Computed values

Calculations on the (110) facet of tetragonal NbRhZr2 [P4/mmm] (7.0 Å thick film) with r²SCAN yield a specific surface energy of 2.0 J m-2.
Calculations on the (100) facet of tetragonal AcNaPb2S4 [I4/mmm] (5.9 Å thick film) with PET-OMat-S (machine-learned potential) yield a specific surface energy of 0.2 J m-2.
Calculations on the (100) surface of Hf2Zr2CN [Cmmm] (11.3 Å film) with PBEsol yield a specific surface energy of 2.2 J m-2.
Calculations on the (100) surface of SrLa7 [Immm] (5.5 Å film) with HSE06 (remark: doubtful: it includes the strain energy of another functional's geometry) yield a specific surface energy of 0.7 J m-2.
With r²SCAN, we obtain for the (001) facet of tetragonal RhTa [P4/nmm] (6.0 Å thick film) a specific surface energy of 3.3 J m-2.
Calculations on the (100) facet of monoclinic Nb3Ni5Sb5 [C2] (4.6 Å thick film) with SevenNet-l3i5 (machine-learned potential) yield a specific surface energy of 1.1 J m-2.
Calculations on the (001) facet of tetragonal Cu4P2Y [P4_2/mnm] (7.5 Å thick film) with HSE06 (remark: doubtful: it includes the strain energy of another functional's geometry) yield a specific surface energy of 1.2 J m-2.
With PBEsol, we obtain for the (111) facet of cubic H6Mg2Ru [Fm-3m] (3.8 Å thick film) a specific surface energy of 0.5 J m-2.
Calculations on the (110) facet of monoclinic GePt5 [C2/m] (13.4 Å thick film) with HSEsol (remark: doubtful: it includes the strain energy of another functional's geometry) yield a specific surface energy of 1.8 J m-2.
Calculations on the (100) facet of tetragonal B2CRh2Y [I4/mmm] (7.5 Å thick film) with HISS+SOC (remark: doubtful: it includes the strain energy of another functional's geometry) yield a specific surface energy of 2.0 J m-2.
With r²SCAN, we obtain for the (11-20) surface of NaLi2LaP2 [P-3m1] (10.7 Å film) a specific surface energy of 1.0 J m-2.
Calculations on the (010) facet of orthorhombic Ag2Cl3Rb [Immm] (8.2 Å thick film) with PBEsol yield a specific surface energy of 0.2 J m-2.
Calculations on the (110) facet of tetragonal Ni5Sc4Zr [P4/mmm] (4.4 Å thick film) with r2SCAN+rVV10 yield a specific surface energy of 1.5 J m-2.
With optB86b-vdW, we obtain for the (110) facet of orthorhombic GeIrP [Pmn2_1] (10.1 Å thick film) (remark: doubtful: it includes the strain energy of another functional's geometry) a specific surface energy of 1.5 J m-2.
Calculations on the (100) facet of orthorhombic Al2Ni [Immm] (6.2 Å thick film) with MEAM (force field) yield a specific surface energy of 1.6 J m-2.
Calculations on the (010) facet of orthorhombic ordered W0.5Mo0.5 [Cmme] (6.7 Å thick film) with MACE-MPA-0 (machine-learned potential) yield a specific surface energy of 3.0 J m-2.
Calculations on the (010) surface of Au5Cu [Amm2] (5.7 Å film) with r²SCAN yield a specific surface energy of 0.9 J m-2.
Calculations on the (001) facet of rock-salt SbY (12.2 Å thick film) with PBEsol yield a specific surface energy of 0.6 J m-2.
Calculations on the (010) facet of orthorhombic CaCu2Mg5 [Immm] (4.1 Å thick film) with r2SCAN+rVV10 yield a specific surface energy of 0.9 J m-2.
With r²SCAN, we obtain for the (110) surface of RuFeIr4 [Pmmm] (6.5 Å film) (remark: doubtful: it includes the strain energy of another functional's geometry) a specific surface energy of 2.3 J m-2.
With r²SCAN, we obtain for the (11-20) facet of trigonal NiRu [P3m1] (3.9 Å thick film) (remark: doubtful: it includes the strain energy of another functional's geometry) a specific surface energy of 2.7 J m-2.
With EAM (force field), we obtain for the (110) surface of Zr5Fe4Co [P4/mmm] (8.8 Å film) a specific surface energy of 2.3 J m-2.
With r2SCAN+SOC, we obtain for the (010) surface of Ta2W4Mo [Cm] (9.0 Å film) (remark: doubtful: it includes the strain energy of another functional's geometry) a specific surface energy of 3.3 J m-2.
With HSE06, we obtain for the (010) facet of monoclinic ClCsHORb [Cm] (10.8 Å thick film) a specific surface energy of 0.3 J m-2.